{"formula": "monoclinic MnSiS4", "sg": "C2/m", "xc": "r²SCAN+rVV10", "hole eff. mass (b direction) [m_e]": 0.26, "hole effective mass at 8° from the c axis [m_e]": 0.82, "hole effective mass at 8° from the normal to the bc plane [m_e]": 3.0}